First-principles data

DFT (r2SCAN) gives V2CrSi6 (space group C222, orthorhombic) a log moment slope with log volume of 2.42 and a hydrostatic bulk modulus of 185 GPa.
DFT (r2SCAN) predicts that HfZrFeCo (space group F-43m) has a log moment slope with log volume of 2.15 and a hydrostatic bulk modulus of 144 GPa.
DFT (r2SCAN) predicts that GdPtGe2 (space group Immm, orthorhombic) has a log moment slope with log volume of 0.02 and a hydrostatic bulk modulus of 120 GPa.
DFT (r2SCAN) gives FeRh5Ga2 (space group I4/mmm) a log moment slope with log volume of 0.71 and a hydrostatic bulk modulus of 224 GPa.